With r2SCAN + Boltzmann transport with a constant mean free path, we obtain for Co2Si-type Ni2Ge (DFT-r2SCAN optimised structure, b0 < a0 < c0) (remark: this method missed its lab check; the mean Hall coefficient's sign depends on the scattering that is assumed) an ordinary weak-field Hall coefficient at 295 K (negative if electron-like) (field along a) of -0.377 ×10⁻¹⁰ m³/C, an ordinary weak-field Hall coefficient at 295 K (negative if electron-like) (field along b) of -1.91 ×10⁻¹⁰ m³/C, an ordinary weak-field Hall coefficient at 295 K (negative if electron-like) (field along c) of -0.065 ×10⁻¹⁰ m³/C and an ordinary weak-field Hall coefficient at 295 K (negative if electron-like) (averaged over directions) of -0.782 ×10⁻¹⁰ m³/C.
Calculations on orthorhombic LaNiIn4 (Cmcm) (DFT-r2SCAN optimised structure, a0 < c0 < b0) with r2SCAN + Boltzmann transport with a constant mean free path (remark: this method missed its lab check; a component's sign depends on the scattering that is assumed) yield an ordinary weak-field Hall coefficient at 295 K (negative if electron-like) (field along a) of -0.792 ×10⁻¹⁰ m³/C, an ordinary weak-field Hall coefficient at 295 K (negative if electron-like) (field along b) of 3.63 ×10⁻¹⁰ m³/C, an ordinary weak-field Hall coefficient at 295 K (negative if electron-like) (field along c) of 4.09 ×10⁻¹⁰ m³/C and an ordinary weak-field Hall coefficient at 295 K (negative if electron-like) (averaged over directions) of 2.31 ×10⁻¹⁰ m³/C.
With LAK + Boltzmann transport with a constant relaxation time, we obtain for cubic La5Ru3Al2 (I2_13) (structure optimized with r2SCAN) (remark: the same calculation in r2SCAN missed its lab check on Hall coefficients for a constant mean free path) an ordinary weak-field Hall coefficient at 295 K (negative if electron-like) of -3.04 ×10⁻¹⁰ m³/C.
Calculations on hexagonal Ti3Rh2In3 (P-62m) (structure optimized with r2SCAN) with LAK + Boltzmann transport with a constant relaxation time (remark: the same calculation in r2SCAN missed its lab check on Hall coefficients for a constant mean free path; a component's sign depends on the scattering that is assumed; so anisotropic that a polycrystal's value can lie far from the mean) yield an ordinary weak-field Hall coefficient at 295 K (negative if electron-like) (field along a) of 5.28 ×10⁻¹⁰ m³/C, an ordinary weak-field Hall coefficient at 295 K (negative if electron-like) (field along c) of -9.44 ×10⁻¹⁰ m³/C and an ordinary weak-field Hall coefficient at 295 K (negative if electron-like) (averaged over directions) of 0.376 ×10⁻¹⁰ m³/C.
With r2SCAN + Boltzmann transport with a constant relaxation time, we obtain for orthorhombic RuSb (Pnma) (DFT-r2SCAN optimised structure, b0 < a0 < c0) (remark: this method missed its lab check on Hall coefficients for a constant mean free path; a component's sign depends on the scattering that is assumed) an ordinary weak-field Hall coefficient at 295 K (negative if electron-like) (field along a) of 2.15 ×10⁻¹⁰ m³/C, an ordinary weak-field Hall coefficient at 295 K (negative if electron-like) (field along b) of -3.20 ×10⁻¹⁰ m³/C, an ordinary weak-field Hall coefficient at 295 K (negative if electron-like) (field along c) of 0.908 ×10⁻¹⁰ m³/C and an ordinary weak-field Hall coefficient at 295 K (negative if electron-like) (averaged over directions) of -0.044 ×10⁻¹⁰ m³/C.
With RPBE + Boltzmann transport with electron-phonon scattering, we obtain for delta′-Al3Li (Pm-3m) (remark: the same calculation in r2SCAN missed its lab check on Hall coefficients for a constant mean free path) an ordinary weak-field Hall coefficient at 295 K (negative if electron-like) of 0.154 ×10⁻¹⁰ m³/C and a phonon-limited Hall mobility at 295 K of 3.0 cm²/(V s).
With r2SCAN + Boltzmann transport with a constant relaxation time, we obtain for orthorhombic W2OsB2 (Pnnm) (crystal structure from r2SCAN, cell edges c, a, b in order of increasing length) (remark: this method missed its lab check on Hall coefficients for a constant mean free path; the mean Hall coefficient's sign depends on the scattering that is assumed) an ordinary weak-field Hall coefficient at 295 K (negative if electron-like) (field along a) of -0.708 ×10⁻¹⁰ m³/C, an ordinary weak-field Hall coefficient at 295 K (negative if electron-like) (field along b) of -0.752 ×10⁻¹⁰ m³/C, an ordinary weak-field Hall coefficient at 295 K (negative if electron-like) (field along c) of -0.563 ×10⁻¹⁰ m³/C and an ordinary weak-field Hall coefficient at 295 K (negative if electron-like) (averaged over directions) of -0.674 ×10⁻¹⁰ m³/C.
Calculations on Ta5Ga3 (I4/mcm) (r2SCAN structure) with PBEsol + Boltzmann transport with a constant mean free path (remark: the same calculation in r2SCAN missed its lab check; so anisotropic that a polycrystal's value can lie far from the mean) yield an ordinary weak-field Hall coefficient at 295 K (negative if electron-like) (field along a) of 3.74 ×10⁻¹⁰ m³/C, an ordinary weak-field Hall coefficient at 295 K (negative if electron-like) (field along c) of -1.07 ×10⁻¹⁰ m³/C and an ordinary weak-field Hall coefficient at 295 K (negative if electron-like) (averaged over directions) of 2.14 ×10⁻¹⁰ m³/C.
With r2SCAN+SOC + Boltzmann transport with a constant mean free path, we obtain for hexagonal Zr5Al3C (P6_3/mcm) (structure optimized with r2SCAN) (remark: the same calculation in r2SCAN missed its lab check; so anisotropic that a polycrystal's value can lie far from the mean) an ordinary weak-field Hall coefficient at 295 K (negative if electron-like) (field along a) of -4.07 ×10⁻¹⁰ m³/C, an ordinary weak-field Hall coefficient at 295 K (negative if electron-like) (field along c) of 14.7 ×10⁻¹⁰ m³/C and an ordinary weak-field Hall coefficient at 295 K (negative if electron-like) (averaged over directions) of 2.18 ×10⁻¹⁰ m³/C.
Calculations on WNi4 (I4/m) (r2SCAN structure) with r2SCAN+SOC + Boltzmann transport with a constant mean free path (remark: the same calculation in r2SCAN missed its lab check) yield an ordinary weak-field Hall coefficient at 295 K (negative if electron-like) (field along a) of 0.741 ×10⁻¹⁰ m³/C, an ordinary weak-field Hall coefficient at 295 K (negative if electron-like) (field along c) of 2.40 ×10⁻¹⁰ m³/C and an ordinary weak-field Hall coefficient at 295 K (negative if electron-like) (averaged over directions) of 1.30 ×10⁻¹⁰ m³/C.
With r2SCAN + Boltzmann transport with a constant relaxation time, we obtain for tetragonal Sc2Ni2In (P4/mbm) (structure optimized with r2SCAN) (remark: this method missed its lab check on Hall coefficients for a constant mean free path; so anisotropic that a polycrystal's value can lie far from the mean) an ordinary weak-field Hall coefficient at 295 K (negative if electron-like) (field along a) of -0.019 ×10⁻¹⁰ m³/C, an ordinary weak-field Hall coefficient at 295 K (negative if electron-like) (field along c) of -14.1 ×10⁻¹⁰ m³/C and an ordinary weak-field Hall coefficient at 295 K (negative if electron-like) (averaged over directions) of -4.71 ×10⁻¹⁰ m³/C.
Calculations on Mo2Ni6P3 (Pmmn) (r2SCAN structure, axes a < c < b) with r2SCAN+SOC + Boltzmann transport with a constant mean free path (remark: the same calculation in r2SCAN missed its lab check) yield an ordinary weak-field Hall coefficient at 295 K (negative if electron-like) (field along a) of 4.46 ×10⁻¹⁰ m³/C, an ordinary weak-field Hall coefficient at 295 K (negative if electron-like) (field along b) of 7.11 ×10⁻¹⁰ m³/C, an ordinary weak-field Hall coefficient at 295 K (negative if electron-like) (field along c) of 4.36 ×10⁻¹⁰ m³/C and an ordinary weak-field Hall coefficient at 295 K (negative if electron-like) (averaged over directions) of 5.31 ×10⁻¹⁰ m³/C.
With LAK + Boltzmann transport with a constant relaxation time, we obtain for orthorhombic Ru2Si (Pnma) (DFT-r2SCAN optimised structure, b0 < a0 < c0) (remark: the same calculation in r2SCAN missed its lab check on Hall coefficients for a constant mean free path; a component's sign depends on the scattering that is assumed) an ordinary weak-field Hall coefficient at 295 K (negative if electron-like) (field along a) of 3.44 ×10⁻¹⁰ m³/C, an ordinary weak-field Hall coefficient at 295 K (negative if electron-like) (field along b) of 1.12 ×10⁻¹⁰ m³/C, an ordinary weak-field Hall coefficient at 295 K (negative if electron-like) (field along c) of 0.588 ×10⁻¹⁰ m³/C and an ordinary weak-field Hall coefficient at 295 K (negative if electron-like) (averaged over directions) of 1.72 ×10⁻¹⁰ m³/C.
With r2SCAN+SOC + Boltzmann transport with a constant relaxation time, we obtain for tetragonal La2Rh2Cd (P4/mbm) (structure optimized with r2SCAN) (remark: the same calculation in r2SCAN missed its lab check on Hall coefficients for a constant mean free path) an ordinary weak-field Hall coefficient at 295 K (negative if electron-like) (field along a) of -5.13 ×10⁻¹⁰ m³/C, an ordinary weak-field Hall coefficient at 295 K (negative if electron-like) (field along c) of -9.09 ×10⁻¹⁰ m³/C and an ordinary weak-field Hall coefficient at 295 K (negative if electron-like) (averaged over directions) of -6.45 ×10⁻¹⁰ m³/C.
Calculations on high-pressure monoclinic NbS3 (DFT-r2SCAN optimised structure, b0 < a0 < c0) with r2SCAN+SOC + Boltzmann transport with a constant relaxation time (remark: the same calculation in r2SCAN missed its lab check on Hall coefficients for a constant mean free path; without dispersion, so weakly bound layers or chains may lie too far apart; a component's sign depends on the scattering that is assumed; so anisotropic that a polycrystal's value can lie far from the mean; numerically unsure, as it hardly conducts in one direction) yield an ordinary weak-field Hall coefficient at 295 K (negative if electron-like) (averaged over directions) of -29.9 ×10⁻¹⁰ m³/C.
With LAK + Boltzmann transport with a constant relaxation time, we obtain for Zr5CuBi3 (P63/mcm) (r2SCAN structure) (remark: the same calculation in r2SCAN missed its lab check on Hall coefficients for a constant mean free path; so anisotropic that a polycrystal's value can lie far from the mean) an ordinary weak-field Hall coefficient at 295 K (negative if electron-like) (field along a) of 3.87 ×10⁻¹⁰ m³/C, an ordinary weak-field Hall coefficient at 295 K (negative if electron-like) (field along c) of -9.56 ×10⁻¹⁰ m³/C and an ordinary weak-field Hall coefficient at 295 K (negative if electron-like) (averaged over directions) of -0.608 ×10⁻¹⁰ m³/C.
Calculations on hexagonal TiP (P6_3/mmc) (structure optimized with r2SCAN) with PBEsol + Boltzmann transport with a constant relaxation time (remark: the same calculation in r2SCAN missed its lab check on Hall coefficients for a constant mean free path; the mean Hall coefficient's sign depends on the scattering that is assumed) yield an ordinary weak-field Hall coefficient at 295 K (negative if electron-like) (field along a) of 1.92 ×10⁻¹⁰ m³/C, an ordinary weak-field Hall coefficient at 295 K (negative if electron-like) (field along c) of -2.71 ×10⁻¹⁰ m³/C and an ordinary weak-field Hall coefficient at 295 K (negative if electron-like) (averaged over directions) of 0.375 ×10⁻¹⁰ m³/C.
With LAK + Boltzmann transport with a constant mean free path, we obtain for hexagonal SrIn2 (P6_3/mmc) (structure optimized with r2SCAN) (remark: the same calculation in r2SCAN missed its lab check; the mean Hall coefficient's sign depends on the scattering that is assumed; may not be converged; so anisotropic that a polycrystal's value can lie far from the mean) an ordinary weak-field Hall coefficient at 295 K (negative if electron-like) (field along a) of -16.9 ×10⁻¹⁰ m³/C, an ordinary weak-field Hall coefficient at 295 K (negative if electron-like) (field along c) of -30.4 ×10⁻¹⁰ m³/C and an ordinary weak-field Hall coefficient at 295 K (negative if electron-like) (averaged over directions) of -21.4 ×10⁻¹⁰ m³/C.
Calculations on TiP-type HfP (P63/mmc) (r2SCAN structure) with r2SCAN + Boltzmann transport with a constant relaxation time (remark: this method missed its lab check on Hall coefficients for a constant mean free path) yield an ordinary weak-field Hall coefficient at 295 K (negative if electron-like) (field along a) of -18.1 ×10⁻¹⁰ m³/C, an ordinary weak-field Hall coefficient at 295 K (negative if electron-like) (field along c) of -6.39 ×10⁻¹⁰ m³/C and an ordinary weak-field Hall coefficient at 295 K (negative if electron-like) (averaged over directions) of -14.2 ×10⁻¹⁰ m³/C.
With HSE06 + Boltzmann transport with a constant relaxation time, we obtain for cubic Pd3In (Pm-3m) (structure optimized with r2SCAN) (remark: the same calculation in r2SCAN missed its lab check on Hall coefficients for a constant mean free path; the mean Hall coefficient's sign depends on the scattering that is assumed) an ordinary weak-field Hall coefficient at 295 K (negative if electron-like) of -2.00 ×10⁻¹⁰ m³/C.
With HSE06 + Boltzmann transport with a constant relaxation time, we obtain for hexagonal CaPt2 (P6_3/mmc) (structure optimized with r2SCAN) (remark: the same calculation in r2SCAN missed its lab check on Hall coefficients for a constant mean free path; a component's sign depends on the scattering that is assumed) an ordinary weak-field Hall coefficient at 295 K (negative if electron-like) (field along a) of -9.75 ×10⁻¹⁰ m³/C, an ordinary weak-field Hall coefficient at 295 K (negative if electron-like) (field along c) of 6.34 ×10⁻¹⁰ m³/C and an ordinary weak-field Hall coefficient at 295 K (negative if electron-like) (averaged over directions) of -4.39 ×10⁻¹⁰ m³/C.
With PBEsol + Boltzmann transport with a constant mean free path, we obtain for cubic Ti2C (structure optimized with r2SCAN) (remark: the same calculation in r2SCAN missed its lab check) an ordinary weak-field Hall coefficient at 295 K (negative if electron-like) of 3.62 ×10⁻¹⁰ m³/C.
Calculations on tetragonal Nb5Sb4 (I4/m) (structure optimized with r2SCAN) with r2SCAN + Boltzmann transport with a constant mean free path (remark: this method missed its lab check) yield an ordinary weak-field Hall coefficient at 295 K (negative if electron-like) (field along a) of -2.03 ×10⁻¹⁰ m³/C, an ordinary weak-field Hall coefficient at 295 K (negative if electron-like) (field along c) of -12.5 ×10⁻¹⁰ m³/C and an ordinary weak-field Hall coefficient at 295 K (negative if electron-like) (averaged over directions) of -5.51 ×10⁻¹⁰ m³/C.
Calculations on NaCl-type ZrAs (structure optimized with r2SCAN) with r2SCAN + Boltzmann transport with a constant relaxation time (remark: this method missed its lab check on Hall coefficients for a constant mean free path; the lattice has imaginary phonons at 295 K in one or more functionals) yield an ordinary weak-field Hall coefficient at 295 K (negative if electron-like) of -2.24 ×10⁻¹⁰ m³/C.